According to vdW-DF-C09, AuCuO4 (No. 38) (external pressure of 1 GPa) has an atomic volume of 10.4 Å³ per atom.

At the HSE06 level, AlAs3GaIn (No. 44) shows a calculated lowest direct band-gap energy E_dir of 1.328 eV.